intermetallic PdAuAl₂ (space group P3̄m1, No. 164) was studied in LDA, where its density of states within about 0.4 eV of the Fermi level equals 0.411 states/eV per atom.
intermetallic YZnIn (space group P6̄m2, No. 187) was studied in r2SCAN, where its density of states within about 0.2 eV of the Fermi level equals 0.571 states/eV per atom, its mean Fermi velocity equals 5.675 10⁵ m/s and its energy relative to the C2/m structure equals -2.32 meV/atom.
Within r2SCAN, the copper scandium telluride CuScTe₂ (space group I4̄2d, No. 122) is found to have a density of 4.962 g/cm³, a mean distance to the nearest neighbour of 2.659 Å, a lattice constant a of 6.242 Å, a lattice constant c of 12.49 Å and a mean distance from the Sc site to its 4 nearest neighbours of 2.804 Å.
Within r2SCAN+rVV10, TiB (space group Pnma) (+3% uniaxial strain along [100]) is found to have a density of states within about 0.2 eV of the Fermi level of 0.456 states/eV per atom, an energy relative to the unstrained cell of 11.53 meV/atom and a uniaxial stress, positive in tension of 11.60 GPa.
Within LDA, CsK5Sb2 (space group P3m1) is found to have a bulk modulus of 17 GPa.
Within LDA, intermetallic Be₅Fe (space group F4̄3m, No. 216) (+1.5% [001] uniaxial strain) is found to have a density of states within about 0.2 eV of the Fermi level of 0.557 states/eV per atom, a spin polarisation near the Fermi level of -39.58 %, a largest spin moment on one atom of 1.037 μB, a magnetocrystalline anisotropy (positive for an easy axis) of 0.001 meV/atom, a magnetocrystalline anisotropy per volume (positive for an easy axis) of 0.028 MJ/m³ and an orbital moment of the most magnetic element of 0.105 μB.
the barium hafnium molybdenum oxide Ba₂HfMoO₆ (space group Fm3̄m, No. 225) was studied in r2SCAN, where its volume equals 13.8 Å³/atom.
Within r2SCAN, the chromium carbide Cr₃C₂ (space group Cmcm, No. 63) (+1.2% [010] uniaxial strain) is found to have a density of states within about 0.2 eV of the Fermi level of 0.675 states/eV per atom, an energy relative to the unstrained cell of 1.576 meV/atom and a uniaxial stress, positive in tension of 4.894 GPa.